DFT results

Q: What does DFT-PBEsol give for diffusion of Y-site Fe via Y vacancies in cubic Y2O3 (path: the lowest for long-range travel, charge -3) (remark: a rival form or path lies close; the supercell may bias an open shell's anisotropy; not checked against measurements)?
A: The lowest principal component of the activation elastic dipole tensor, transition state minus the orientation average of the ground state (positive if the crystal expands) is -12.1 eV, the second-largest eigenvalue of the migration dipole tensor P_sad − ⟨Pgs⟩, ground state averaged over its orientations, positive sign for dilation is -4.4 eV and the largest principal value of the saddle-point elastic dipole tensor relative to the orientationally averaged ground-state dipole tensor (positive for lattice expansion) is 6.9 eV.

Q: What does DFT-r2SCAN give for S migration by the interstitial mechanism in rhombohedral LaAlO3 [R-3c] (path: the lowest for long-range travel along one line, charge +2) (remark: rough, as the host's stress is far from linear; a rival form or path lies close; an unconfirmed saddle; not checked against measurements)?
A: The lowest principal component of the activation elastic dipole tensor, transition state minus the orientation average of the ground state (positive if the crystal expands) is 0.3 eV, the second-largest eigenvalue of the migration dipole tensor P_sad − ⟨Pgs⟩, ground state averaged over its orientations, positive sign for dilation is 2.3 eV and the largest principal value of the saddle-point elastic dipole tensor relative to the orientationally averaged ground-state dipole tensor (positive for lattice expansion) is 13.2 eV.